First-principles data

orthorhombic HfRhPdCu (Pmmm, No. 47) by r2SCAN => interband part of Im ε(ω) at a photon energy of 3 eV 27, interband part of Im ε(ω) at a photon energy of 5 eV 9.1
tetragonal La7GaBi2N2 (I4/mmm, No. 139) by r2SCAN+rVV10 => interband part of Im ε(ω) at a photon energy of 3 eV 11, interband part of Im ε(ω) at a photon energy of 5 eV 8.7
AuSn3 (I4/mmm) by r2SCAN => interband part of Im ε(ω) at a photon energy of 3 eV 6.8, interband part of Im ε(ω) at a photon energy of 5 eV 3.7
orthorhombic La4Ge2C (Cmce, No. 64) by r2SCAN => interband part of Im ε(ω) at a photon energy of 3 eV 13, interband part of Im ε(ω) at a photon energy of 5 eV 8.0
orthorhombic CeS2 (Pnma, No. 62) by r2SCAN => interband part of Im ε(ω) at a photon energy of 3 eV 4.5, interband part of Im ε(ω) at a photon energy of 5 eV 8.5
hexagonal ZrPd3 (P63/mmc, No. 194) by r2SCAN => interband part of Im ε(ω) at a photon energy of 0.5 eV 12, interband part of Im ε(ω) at a photon energy of 0.75 eV 12, interband part of Im ε(ω) at a photon energy of 1 eV 15, interband part of Im ε(ω) at a photon energy of 1.25 eV 27, interband part of Im ε(ω) at a photon energy of 1.5 eV 21, interband part of Im ε(ω) at a photon energy of 2 eV 23
tetragonal BaEuAg2S2F2 (P4mm, No. 99) by r2SCAN => interband part of Im ε(ω) at a photon energy of 0.5 eV 1.3, interband part of Im ε(ω) at a photon energy of 0.75 eV 0.91, interband part of Im ε(ω) at a photon energy of 1 eV 1.1, interband part of Im ε(ω) at a photon energy of 1.25 eV 1.1, interband part of Im ε(ω) at a photon energy of 1.5 eV 0.67, interband part of Im ε(ω) at a photon energy of 2 eV 0.34
tetragonal CaVMnP2 (I-4m2, No. 119) by r2SCAN => interband part of Im ε(ω) at a photon energy of 3 eV 9.9, interband part of Im ε(ω) at a photon energy of 5 eV 10
Y3Mg8 (R-3m) by r2SCAN => interband part of Im ε(ω) at a photon energy of 3 eV 11, interband part of Im ε(ω) at a photon energy of 5 eV 4.1
tetragonal UNiC2 (P4/nmm, No. 129) by r2SCAN => interband part of Im ε(ω) at a photon energy of 3 eV 15, interband part of Im ε(ω) at a photon energy of 5 eV 6.0
tetragonal ScTi4Rh5 (P4/mmm, No. 123) by r2SCAN => interband part of Im ε(ω) at a photon energy of 3 eV 19, interband part of Im ε(ω) at a photon energy of 5 eV 13
tetragonal ScNbH4 (P4/mmm, No. 123) by r2SCAN => interband part of Im ε(ω) at a photon energy of 3 eV 9.3, interband part of Im ε(ω) at a photon energy of 5 eV 5.1
orthorhombic Mg3Ni4Ge4 (Immm, No. 71) by r2SCAN => interband part of Im ε(ω) at a photon energy of 0.5 eV 37, interband part of Im ε(ω) at a photon energy of 0.75 eV 39, interband part of Im ε(ω) at a photon energy of 1 eV 29, interband part of Im ε(ω) at a photon energy of 1.25 eV 21, interband part of Im ε(ω) at a photon energy of 1.5 eV 20, interband part of Im ε(ω) at a photon energy of 2 eV 18
Y3Ag3SbS8 (R-3m) by r2SCAN => interband part of Im ε(ω) at a photon energy of 3 eV 3.5, interband part of Im ε(ω) at a photon energy of 5 eV 11
hexagonal Sc4InN3 (P63/mmc, No. 194) by r2SCAN => interband part of Im ε(ω) at a photon energy of 3 eV 6.0, interband part of Im ε(ω) at a photon energy of 5 eV 7.3
rhombohedral TaV2W2 (R-3m, No. 166) by r2SCAN => interband part of Im ε(ω) at a photon energy of 3 eV 18, interband part of Im ε(ω) at a photon energy of 5 eV 21
monoclinic In7Sn4Bi (C2/m, No. 12) by r2SCAN => interband part of Im ε(ω) at a photon energy of 3 eV 6.7, interband part of Im ε(ω) at a photon energy of 5 eV 2.4
monoclinic NbPd2Cu2 (C2/m, No. 12) by r2SCAN => interband part of Im ε(ω) at a photon energy of 3 eV 22, interband part of Im ε(ω) at a photon energy of 5 eV 8.1
Pd2RhTe2 (Ibam) by r2SCAN => interband part of Im ε(ω) at a photon energy of 3 eV 12, interband part of Im ε(ω) at a photon energy of 5 eV 6.4
hexagonal Zr4InSnN2 (P-6m2, No. 187) by r2SCAN => interband part of Im ε(ω) at a photon energy of 3 eV 13, interband part of Im ε(ω) at a photon energy of 5 eV 8.6
tetragonal CoNi4Zn (P4/mmm, No. 123) by r2SCAN => interband part of Im ε(ω) at a photon energy of 0.5 eV 118, interband part of Im ε(ω) at a photon energy of 0.75 eV 78, interband part of Im ε(ω) at a photon energy of 1 eV 53, interband part of Im ε(ω) at a photon energy of 1.25 eV 34, interband part of Im ε(ω) at a photon energy of 1.5 eV 27, interband part of Im ε(ω) at a photon energy of 2 eV 19
tetragonal CaAu4Ga2 (I4/mmm, No. 139) by r2SCAN => interband part of Im ε(ω) at a photon energy of 3 eV 6.7, interband part of Im ε(ω) at a photon energy of 5 eV 5.6
orthorhombic TiNi (Pnma, No. 62) by r2SCAN => interband part of Im ε(ω) at a photon energy of 0.5 eV 79, interband part of Im ε(ω) at a photon energy of 0.75 eV 51, interband part of Im ε(ω) at a photon energy of 1 eV 47, interband part of Im ε(ω) at a photon energy of 1.25 eV 38, interband part of Im ε(ω) at a photon energy of 1.5 eV 28, interband part of Im ε(ω) at a photon energy of 2 eV 21
LaPd6In6 (Immm) by r2SCAN => interband part of Im ε(ω) at a photon energy of 3 eV 9.6, interband part of Im ε(ω) at a photon energy of 5 eV 6.2
tetragonal NbMo3 (P4/mmm, No. 123) by r2SCAN => interband part of Im ε(ω) at a photon energy of 3 eV 19, interband part of Im ε(ω) at a photon energy of 5 eV 20
cubic CaYPt4 (F-43m, No. 216) by r2SCAN => interband part of Im ε(ω) at a photon energy of 0.5 eV 39, interband part of Im ε(ω) at a photon energy of 0.75 eV 58, interband part of Im ε(ω) at a photon energy of 1 eV 34, interband part of Im ε(ω) at a photon energy of 1.25 eV 33, interband part of Im ε(ω) at a photon energy of 1.5 eV 19, interband part of Im ε(ω) at a photon energy of 2 eV 20
monoclinic RhPdZn4 (C2/m, No. 12) by r2SCAN => interband part of Im ε(ω) at a photon energy of 3 eV 10, interband part of Im ε(ω) at a photon energy of 5 eV 7.7
tetragonal YPt3Si (P4mm, No. 99) by r2SCAN => interband part of Im ε(ω) at a photon energy of 3 eV 12, interband part of Im ε(ω) at a photon energy of 5 eV 6.2
hexagonal CaMgGa (P-62m, No. 189) by r2SCAN => interband part of Im ε(ω) at a photon energy of 0.5 eV 37, interband part of Im ε(ω) at a photon energy of 0.75 eV 24, interband part of Im ε(ω) at a photon energy of 1 eV 17, interband part of Im ε(ω) at a photon energy of 1.25 eV 26, interband part of Im ε(ω) at a photon energy of 1.5 eV 32, interband part of Im ε(ω) at a photon energy of 2 eV 20
tetragonal ordered Ba0.5Sr0.5Mg0.5Zn0.5 (P4mm, No. 99) by r2SCAN => interband part of Im ε(ω) at a photon energy of 0.5 eV 85, interband part of Im ε(ω) at a photon energy of 0.75 eV 52, interband part of Im ε(ω) at a photon energy of 1 eV 23, interband part of Im ε(ω) at a photon energy of 1.25 eV 13, interband part of Im ε(ω) at a photon energy of 1.5 eV 10, interband part of Im ε(ω) at a photon energy of 2 eV 12
Pd5AuSe8 (F-43m) by r2SCAN => interband part of Im ε(ω) at a photon energy of 3 eV 9.9, interband part of Im ε(ω) at a photon energy of 5 eV 4.4
rhombohedral BaPd2Si (R-3m, No. 166) by r2SCAN => interband part of Im ε(ω) at a photon energy of 3 eV 5.7, interband part of Im ε(ω) at a photon energy of 5 eV 5.5